orthorhombic TiTaO<sub>4</sub> (Cmmm) (in-plane biaxial strain of -1%, (100)-oriented, i.e. {110} in the tetragonal setting) was studied in PBEsol (remark: doubtful), where its mean density of states in a window of roughly ±0.4 eV centred on E<sub>F</sub> equals 0.486 states/eV per atom, its spin polarization near the Fermi level equals 10.90 % and its largest single-site spin moment (m<sub>max</sub>) equals 0.133 μ_B.
Within LDA, hexagonal Sc<sub>2</sub>AgGeN<sub>4</sub> (P-6m2) (remark: doubtful) is found to have a mean density of states in a window of roughly ±0.4 eV centred on E<sub>F</sub> of 0.226 states/eV per atom.
Within r2SCAN, oxygen replacing nitrogen (next to 4 Ta and 2 W) in orthorhombic TaWN<sub>2</sub> (Pmm2) (dopant: O, 12.5%) is found to have a mean density of states in a window of roughly ±0.4 eV centred on E<sub>F</sub> of 0.369 states/eV per atom.
Within PBE, monoclinic NbPSe (C2/m) (remark: doubtful: the average over energy may be far from the value at the Fermi level itself, and can even change the other way) is found to have a mean density of states in a window of roughly ±0.4 eV centred on E<sub>F</sub> of 0.501 states/eV per atom.
Within PBEsol, a neutral N vacancy (next to 2 Mo and 4 Ti) in Ti4MoN5 (C2/m) (30-atom cell) is found to have a mean density of states in a window of roughly ±0.4 eV centred on E<sub>F</sub> of 0.400 states/eV per atom.
cubic rhenium ditelluride (Pa-3) was studied in optB88-vdW (remark: doubtful), where its mean density of states in a window of roughly ±0.4 eV centred on E<sub>F</sub> equals 1.028 states/eV per atom.
A neutral vacant tin site in rhombohedral CdSnPAs (R3m) (supercell of 28 atoms) was studied in LDA, where its mean density of states in a window of roughly ±0.4 eV centred on E<sub>F</sub> equals 0.283 states/eV per atom.
Within r2SCAN, SnGe4 (C2/m) is found to have a mean density of states in a window of roughly ±0.4 eV centred on E<sub>F</sub> of 0.036 states/eV per atom.
Within PBEsol, a neutral vacant carbon site in rhombohedral Hf<sub>2</sub>CO (R-3m) (supercell of 28 atoms) is found to have a mean density of states in a window of roughly ±0.4 eV centred on E<sub>F</sub> of 0.355 states/eV per atom.
Within PBEsol, Cr3Si-type Nb<sub>3</sub>Rh is found to have a mean density of states in a window of roughly ±0.4 eV centred on E<sub>F</sub> of 0.889 states/eV per atom.
Within PBEsol, selenium replacing antimony (site 2 of 2) in trigonal Ga<sub>3</sub>AsSb<sub>2</sub> (P3m1) (1-in-8 replacement) is found to have a mean density of states in a window of roughly ±0.4 eV centred on E<sub>F</sub> of 0.126 states/eV per atom.
Within PBE, sulfur replacing selenium (3-fold site) in triclinic Ir<sub>3</sub>Te<sub>4</sub>Se<sub>4</sub> (P-1) (1-in-12 replacement) is found to have a mean density of states in a window of roughly ±0.4 eV centred on E<sub>F</sub> of 0.345 states/eV per atom.